Calculated properties

Calculations on an In-on-P antisite (In_{P}) in InP (charge -2, atom: P with 4 In at 2.52 to 2.59 Å, 4.3 Å from the defect) with r²SCAN ΔSCF (remark: such values missed their lab check, which had only other elements; one k-point can split like atoms by about 0.3 eV) yield a P 2p core-level binding energy shift from the defect-free crystal of -0.57 eV, an initial-state contribution to the P 2p core-level shift relative to the perfect crystal of -0.55 eV and a ΔEB(P 2p) due to final-state effects (vs. the pristine host) of -0.02 eV.